Task: estimate the MS-B86bl result for SnGeSe3 (space group P-31m).
Answer: DOS within ~0.4 eV of E_F 0.348 states/eV per atom

Task: estimate the GGA-PBEsol result for a thin film exposing the (10-10) face of Hf2ZnC (thickness ≈ 8 Å, indices referred to the ordered cell, Sn substituted for the outermost Zn) (remark: doubtful).
Answer: DOS within ~0.2 eV of E_F 0.519 states/eV per atom

Task: estimate the vdW-DF-cx result for L12 MnNi3 (space group Pm-3m) (remark: doubtful: the average over energy may be far from the value at the Fermi level itself, and can even change the other way).
Answer: DOS within ~0.4 eV of E_F 1.191 states/eV per atom and spin polarisation near the Fermi level 13.02 %

Q: What does vdW-DF-C09 give for Mg7Pd2Ag(11-20) surface (space group No. 156) (9.2-Å-thick slab)?
A: The work function φ is 3.07 eV.

Q: What does r²SCAN give for Y3C(11-20) surface (space group No. 166) (7.1-Å-thick slab)?
A: The γ_surf is 1.14 J/m^2.

Task: estimate the N12-SX result for the (001) surface of BaCaPb (space group P4/nmm) (8.4 Å film).
Answer: IP 1.89 eV

Task: estimate the r2SCAN+D3(BJ) result for HfSTe (space group P2/m).
Answer: average volume per atom 26.7 Å³/atom

Q: What does HSE give for a neutral Ta antisite on the Sn site (TaSn) in Ta2Fe3Sn (space group No. 194) (36-atom cell, μ_i = μ_i(pure element)) (remark: doubtful: it includes the strain energy of another functional's geometry)?
A: The E_f is 0.44 eV.

Task: estimate the r2SCAN+rVV10 result for the (11-20) surface of TaNiSi (space group R-3m) (3.9 Å film).
Answer: work function φ 4.43 eV

Q: What does GGA-PBEsol give for UPt(11-20) surface (space group No. 166) (4.3-Å-thick slab)?
A: The average distance from each atom to its closest neighbor is 2.745 angstrom, the geometric slab thickness excluding atomic radii is 2.772 angstrom and the smallest interatomic separation is 2.642 angstrom.

Task: estimate the HSE result for BaMgF4(010) surface (space group No. 36) (21.9-Å-thick slab).
Answer: average distance from each atom to its closest neighbor 2.080 angstrom, geometric slab thickness excluding atomic radii 20.31 angstrom and smallest interatomic separation 1.928 angstrom

Task: estimate the HISS result for CdSe(100) surface (space group No. 59) (10.8-Å-thick slab).
Answer: electron affinity 4.13 eV
In the lab, CdSe (P63mc) shows an electron affinity of 4.95 eV (approximate value).